{"formula": "ZrCu5 in contact with GaN (10-10)", "xc": "r²SCAN", "specific interfacial energy [J m⁻²]": 0.51}
{"formula": "Nb4N5 on 6H-SiC(000-1)", "xc": "r²SCAN", "specific interfacial energy [J m⁻²]": 0.76}
{"formula": "Ni2In3 in contact with CdSe (0001)", "xc": "r²SCAN", "specific interfacial energy [J m⁻²]": 0.47}
{"formula": "IrO2 in contact with AlSb (110)", "xc": "r²SCAN", "specific interfacial energy [J m⁻²]": -6.12}
{"formula": "Zr2Pd in contact with SiGe (110)", "xc": "r²SCAN", "specific interfacial energy [J m⁻²]": -0.14}
{"formula": "WSi2 in contact with F-terminated diamond (110)", "xc": "r²SCAN", "specific interfacial energy [J m⁻²]": -2.38}
{"formula": "Nb3Se4 on ZnO(10-10)", "xc": "r²SCAN", "specific interfacial energy [J m⁻²]": 0.86}
{"formula": "Zr5Pb3 in contact with β-Ga2O3 (100)", "xc": "r²SCAN", "specific interfacial energy [J m⁻²]": -2.64}
{"formula": "Mg5Ga2 on 4H-SiC(000-1)", "xc": "r²SCAN", "specific interfacial energy [J m⁻²]": 1.26}
{"formula": "ScGa2 in contact with AlGaN2 (10-10)", "xc": "r²SCAN", "specific interfacial energy [J m⁻²]": 0.70}
{"formula": "VGe2 in contact with AlN (000-1)", "xc": "r²SCAN", "specific interfacial energy [J m⁻²]": 2.32}
{"formula": "Ni3Si in contact with Si (100), with Ge segregation", "xc": "r²SCAN", "specific interfacial energy [J m⁻²]": 0.80}
{"formula": "CuS in contact with Si (110)", "xc": "r²SCAN", "specific interfacial energy [J m⁻²]": 1.11}
{"formula": "YZn in contact with diamond (100)", "xc": "r²SCAN", "specific interfacial energy [J m⁻²]": 1.97}
{"formula": "ScIr in contact with SiGe (110)", "xc": "r²SCAN", "specific interfacial energy [J m⁻²]": 0.51}
{"formula": "HfSi in contact with β-Ga2O3 (100)", "xc": "r²SCAN", "specific interfacial energy [J m⁻²]": -0.77}
{"formula": "ErS in contact with GaN (0001)", "xc": "r²SCAN", "specific interfacial energy [J m⁻²]": 0.50}
{"formula": "Ru2P on diamond(001)", "xc": "r²SCAN", "specific interfacial energy [J m⁻²]": 3.84}
{"formula": "TiP on AlGaN2(0001)", "xc": "r²SCAN", "specific interfacial energy [J m⁻²]": 0.09}
{"formula": "ZrNi3 in contact with ZnO (000-1)", "xc": "r²SCAN", "specific interfacial energy [J m⁻²]": -0.91}
{"formula": "V2AlC in contact with AlN (000-1)", "xc": "r²SCAN", "specific interfacial energy [J m⁻²]": 2.85}
{"formula": "V5Si3 in contact with Ge (110)", "xc": "r²SCAN", "specific interfacial energy [J m⁻²]": 1.47}
{"formula": "ScGa2 in contact with c-BN (001)", "xc": "r²SCAN", "specific interfacial energy [J m⁻²]": 3.27}
{"formula": "TiAl3 in contact with Ga2AsSb (110)", "xc": "r²SCAN", "specific interfacial energy [J m⁻²]": 1.11}